Computed values

We ran DFT-r2SCAN on a Fᵢ center in hexagonal TaSi₂ (space group #180) (another low-lying interstitial site, fluorine adjacent to 2 silicon and 1 tantalum atoms, 1.16 Å from the nearest silicon position in the perfect crystal) (remark: rough, from a coarse k-mesh) and found that its trace of the relaxation volume tensor is 11.9 Å³.
We ran DFT-HSE06 on a Mnᵢ center in cubic diamond (C) (minimum-energy geometry along the jump path) (remark: the same calculation in r2SCAN missed its lab check) and found that its relaxation volume in charge state 0 is 15.6 Å³.
We ran DFT-HSE06 on a Zr_Si center in alpha-quartz SiO₂ (lowest-energy structure taken separately for each charge) (remark: not checked against measurements) and found that its relaxation volume in charge state 0 is 23.8 Å³, its dE_f/dε for biaxial strain in the (001) plane, tension positive, q = 0 is -89 meV/%, its strain derivative of the defect formation energy for uniaxial stress along [100] (tensile strain positive), charge state 0, minimum over defect orientations is -70 meV/% and its dE_f/dε for uniaxial stress ∥ [100] (ε > 0 in tension, q = 0, max. over orientations) is 12 meV/%.
We ran DD-r2SCAN on a Moᵢ center in monoclinic HfO₂ (space group #14) (lowest-energy structure taken separately for each charge) (remark: the spin is unsure; not checked against measurements) and found that its relaxation volume in charge state 0 is 17.2 Å³, its dE_f/dε for biaxial strain in the (001) plane, tension positive, q = 0 is -73 meV/% and its ∂E_form/∂ε for [100] uniaxial loading with free lateral relaxation, tensile strain positive, charge 0 is -101 meV/%.
When a Beᵢ center in Si (lowest-energy structure taken separately for each charge) is calculated with DFT-r2SCAN, the V_rel (q = +1, EF = VBM) is 4.9 Å³, the relaxation volume (charge state +1, electron reservoir at the CBM) is 2.0 Å³, the dE_f/dε_∥ ((001) biaxial strain, tension positive, charge state +1, EF = E_VBM) is -37 meV/%, the rate of change of the formation energy with uniaxial-stress tensile strain along [110], q = +1, Fermi energy at the valence band edge, lowest value over orientations is -48 meV/% and the max. dE_f/dε over orientations (uniaxial stress ∥ [110], tensile ε > 0, q = +1, EF = E_VBM) is 13 meV/%.
We ran DFT-r2SCAN on a Ti_Ir center in cubic Ir (space group #225) and found that its relaxation volume V_rel calculated with a supercell of 216 lattice sites is 0.4 Å³, its d_min(defect–Ir) is 2.70 Å and its Bader charge on the Ti point-defect atom is 1.62 e.
When a Cᵢ center in MgO (minimum-energy geometry along the jump path) is calculated with DFT-PBEsol (remark: not checked against measurements), the V_rel (q = +4, EF = VBM) is 27.8 Å³ and the relaxation volume (charge state +4, electron reservoir at the CBM) is 66.8 Å³.
We ran DD-r2SCAN on vanadium (V, which isn't a vacancy) on B's site in BN (space group F-43m) (in its lowest form at each charge) (remark: not checked against measurements) and found that its V_rel (q = +1, EF = VBM) is 10.2 Å³, its relaxation volume (charge state +1, electron reservoir at the CBM) is 10.8 Å³, its (dE_f/dε_∥)_min over orientations, (001) biaxial strain, tension positive, q = +1, EF = E_VBM is -430 meV/%, its largest (most positive) strain derivative of the formation energy among defect orientations, (001) biaxial tension, charge state +1, Fermi level at the valence band maximum is -367 meV/%, its rate of change of the formation energy with uniaxial-stress tensile strain along [110], q = +1, Fermi energy at the valence band edge, lowest value over orientations is -217 meV/% and its max. dE_f/dε over orientations (uniaxial stress ∥ [110], tensile ε > 0, q = +1, EF = E_VBM) is -185 meV/%.
We ran DFT-r2SCAN on a Ru_In center in c-In₂O₃ (lowest-energy structure taken separately for each charge) (remark: not checked against measurements) and found that its V_rel (q = +2, EF = VBM) is -3.9 Å³ and its relaxation volume (charge state +2, electron reservoir at the CBM) is 6.9 Å³.
We ran r2SCAN (VASP) on N on As's site at the coherent twin boundary on (111) in GaAs (space group F-43m) (a rotation twin, charge 0) and found that its ΔV_rel at a site remote from the fault plane is -29.0 Å³.
We ran DFT-r2SCAN on a Fe_Al center in B2 NiAl (space group #221) (remark: not checked against measurements) and found that its trace of the relaxation volume tensor is -0.5 Å³, its m_loc (solute) is 3.0 μB, its difference in total spin moment between the defective and perfect supercells, M(defect) − M(perfect) is 4.2 μB, its biaxial strain coefficient of the formation energy, (001) plane, tensile strain positive is 4 meV/% and its slope of defect formation energy vs. axial tensile strain, uniaxial stress in the [100] direction is 1 meV/%.
We ran DD-r2SCAN on a S_C center in 4H-SiC (lowest-energy structure taken separately for each charge) (remark: not checked against measurements) and found that its V_rel (q = +1, EF = VBM) is 10.2 Å³, its relaxation volume (charge state +1, electron reservoir at the CBM) is 10.6 Å³, its dE_f/dε_∥ ((001) biaxial strain, tension positive, charge state +1, EF = E_VBM) is -314 meV/%, its rate of change of the formation energy with uniaxial-stress tensile strain along [100], q = +1, Fermi energy at the valence band edge, lowest value over orientations is -130 meV/% and its max. dE_f/dε over orientations (uniaxial stress ∥ [100], tensile ε > 0, q = +1, EF = E_VBM) is -116 meV/%.
When a Fe_Ga center in monoclinic InGaZnO₄ (space group #10) (ordered cations, ground-state configuration in each charge state) is calculated with DFT-r2SCAN (remark: not checked against measurements), the relaxation volume in charge state 0 is 1.4 Å³.
We ran DD-r2SCAN on a Co_Si center in sinoite (Si₂N₂O) (lowest-energy structure taken separately for each charge) (remark: not checked against measurements) and found that its V_rel (q = -1, EF = VBM) is 10.1 Å³ and its relaxation volume (charge state -1, electron reservoir at the CBM) is 0.0 Å³.
When Mg on Ge's site in diamond-cubic Ge (space group Fd-3m) (in its lowest form at each charge) is calculated with DD-r2SCAN, the V_rel (q = -2, EF = VBM) is 12.1 Å³, the relaxation volume (charge state -2, electron reservoir at the CBM) is -3.4 Å³, the dE_f/dε_∥ ((001) biaxial strain, tension positive, charge state -2, EF = E_VBM) is -73 meV/% and the strain derivative of the defect formation energy under uniaxial tension along [110], charge state -2, Fermi level at the VBM is -36 meV/%.
When a Va_Al center in θ-CuAl₂ (space group #140) is calculated with DFT-r2SCAN (remark: not checked against measurements), the trace of the relaxation volume tensor is -3.9 Å³, the biaxial strain coefficient of the formation energy, (001) plane, tensile strain positive is 5 meV/% and the slope of defect formation energy vs. axial tensile strain, uniaxial stress in the [100] direction is 2 meV/%.